HSE06 ΔSCF run on o-Hf0.5Zr0.5O2(100) on a-SiO2, Hf atom (bonded to 7 O at 1.91 to 2.48 Å; 2.2 Å from the defect's centre; 1.1 Å into the orthorhombic Hf0.5Zr0.5O2 from the interface) at an O vacancy (charge +2; 1.8 Å into the orthorhombic Hf0.5Zr0.5O2 from the interface) in a stack (remark: atoms' shifts narrowly missed their lab check; one small model of the interface; the alloy is an ordered stand-in; the frozen core made Hf's shifts 21% too large in test molecules) finished: Hf 4f core-level shift relative to the same atom in the defect-free structure = 0.76 eV
PBEsol ΔSCF on r²SCAN geometries run on monoclinic hafnia (P21/c), defect pair of a Sn-on-Hf substitution and interstitial H, charge -1, atom: Hf with 7 O at 2.06 to 2.31 Å and 1 H at 2.08 Å, 2.1 Å from the defect (remark: such values missed their lab check, which had only other elements; the frozen core may make Hf's shifts 10 to 20% too large) finished: Hf 4f binding energy shift with respect to the pristine bulk = -0.46 eV
r²SCAN ΔSCF on HSE06 geometries run on amorphous HfO2 on an amorphous Al2O3 substrate, Hf atom (bonded to 6 O at 1.97 to 2.49 Å; 3.8 Å from the defect's centre; 0.5 Å into the amorphous HfO2 from the interface) at an O vacancy (charge 0; 4.1 Å into the amorphous HfO2 from the interface) in a stack (remark: atoms' shifts narrowly missed their lab check; one small model of the interface; the frozen core made Hf's shifts 21% too large in test molecules) finished: Hf 4f BE shift (reference: mean peak position inside the amorphous HfO2, defect absent) = -0.45 eV
r²SCAN ΔSCF on HSE06 geometries run on HfO2-covered Si(001), Hf atom (bonded to 8 O at 2.03 to 2.81 Å; 3.0 Å into the amorphous HfO2 from the interface) in a stack (remark: atoms' shifts narrowly missed their lab check; one small model of the interface; the frozen core made Hf's shifts 21% too large in test molecules) finished: Hf 4f core-electron binding energy shift (ΔCEBE), with the a-HfO2 interior average set to zero = -0.01 eV
r²SCAN ΔSCF run on HfZrO4 (Pc), S on O's site, polar orthorhombic phase, Hf and Zr in alternate (001) planes, charge +2, on the O site with 2 Hf at 2.04 to 2.13 Å and 1 Zr at 2.17 Å, atom: Hf with 6 O at 1.97 to 2.20 Å and 1 S at 2.45 Å, 2.4 Å from the defect (remark: such values missed their lab check, which had only other elements; the frozen core may make Hf's shifts 10 to 20% too large) finished: Hf 4f binding energy shift with respect to the pristine bulk = 0.11 eV, initial-state contribution to the Hf 4f core-level shift relative to the perfect crystal = 0.19 eV, final-state term of the Hf 4f CLS (referenced to the defect-free bulk) = -0.08 eV
HSE06 ΔSCF on r²SCAN geometries run on HfSiO4 (I41/amd), N on O's site next to a vacancy of O, charge -1, atom: Hf with 1 N at 2.11 Å and 6 O at 2.14 to 2.29 Å, 2.1 Å from the defect (remark: such values missed their lab check, which had only other elements; the frozen core may make Hf's shifts 10 to 20% too large) finished: Hf 4f binding energy shift with respect to the pristine bulk = -0.98 eV
r²SCAN ΔSCF on HSE06 geometries run on amorphous HfO2 on an amorphous InGaZnO4 substrate, Hf atom (bonded to 6 O at 1.98 to 2.43 Å and 1 F at 2.29 Å; bonded to the added F; 2.2 Å into the amorphous HfO2 from the interface) at an O vacancy with added 2 F (charge 0; 0.8 Å into the amorphous HfO2 from the interface) in a stack (remark: atoms' shifts narrowly missed their lab check; one small model of the interface; includes a wider rearrangement of the stack; atoms move off their sites; the frozen core made Hf's shifts 21% too large in test molecules) finished: Hf 4f core-level shift relative to the same atom in the defect-free structure = -0.13 eV
LAK ΔSCF on r²SCAN geometries run on W(110)/m-HfO2(010)/W(110) stack with 5.6 extra O atoms per nm², Hf atom (bonded to 5 O at 2.02 to 2.13 Å and 1 N at 2.13 Å; bonded to the added N; 2.9 Å into the monoclinic HfO2(010) from the electrode's outer plane) at N on O's site (1.7 Å into the monoclinic HfO2(010) from the electrode's outer plane) in a stack (remark: atoms' shifts narrowly missed their lab check; one small model of the interface; without the defect, a final state screened by an electron from the metal, up to 1 eV under the poorly screened one; the frozen core made Hf's shifts 21% too large in test molecules) finished: Hf 4f core-level shift relative to the same atom in the defect-free structure = -0.37 eV